According to DFT (LDA), Cu2 In1 (Fd$\bar{3}$m) (remark: doubtful) has an electronic DOS in a window of about ±0.4 eV centered on the Fermi energy of 0.283 states/eV per atom.

According to DFT-HSE06, a (110) film of AuAg4 (about 9 Å thick ({210} on the underlying cubic axes), with Pd for the outermost Ag) has a computed E$_{gap}$ of 0.0 eV.

According to DFT-HSE06, the point defect Vac$_{\mathrm{Fe}}^{0}$ (next to 8 Fe) in Fe7 Pt1 (Im$\bar{3}$m) (32-atom cell) has a net μ$_{spin}$ per cell of 82.32 μ_B and a max. atomic spin moment m$_s$ of 3.248 μ_B.

At the DFT-r2SCAN level, CdSnGe2O6 (C2/c) shows an effective mass of electrons of 0.93 m_0.